Computed values

crystal & system & method & remark & result \\
\hline
Si vacancy with added H near the interface of HfO2/SiO2 on Si(001) & d = 3.0 Å into Si, interface 1: upper Si(001)/SiO$_{2}$ & hybrid DFT (HSE06) & one site in one model; a nearby site is lower; a lower state of another sort isn't counted; not checked against measurements & defect passivation energy with chemical potentials set by H$_{2}$ molecules (Fermi energy at Si midgap, negative if exothermic) -1.01 eV \\
N on O's site with added H near the interface of amorphous Al2O3 on amorphous InGa3Zn2O8 & 0.2 Å into the amorphous InGa3Zn2O8 from interface 1 & HISS & one site in one model; includes a wider rearrangement of the stack; an unsure charge correction; the passivant doesn't stay bonded at the defect; its depth differs with its charge; not checked against measurements & passivation reaction energy referenced to H$_{2}$ molecules, with the Fermi level at mid-gap of amorphous InGa$_{3}$Zn$_{2}$O$_{8}$ (negative = exothermic) -2.49 eV \\